DFT results

compound, symmetry, system, theory, remark, core-level Cu 2p binding-energy shift (relative to Cu on Hf's site at charge -3) [eV]
monoclinic HfO2, P21/c, "Al on Hf's site next to interstitial Cu, charge 0, atom: Cu with 5 O at 1.99 to 2.21 Å, 1 Al at 2.42 Å and 2 Hf at 2.80 to 2.82 Å, part of the defect", PBEsol ΔSCF on r²SCAN geometries, "such values missed their lab check, which had only other elements", 2.06